Computed values

Compound & Symmetry & Theory & Average nearest-neighbor distance at the 6-coordinate Re site [angstrom] \\
\hline
HfReSe3Te & Pm & r2SCAN+rVV10 & 2.602 \\
Ti4ReSe8 & C2/m & GGA-PBEsol & 2.491 \\
zirconium rhenium telluride (Zr$_2$ReTe$_6$) & C2/m & rev-vdW-DF2 & 2.779 \\
Re$_3$WTe$_2$S$_2$Se$_4$ & Pm & r2SCAN+rVV10 & 2.519 \\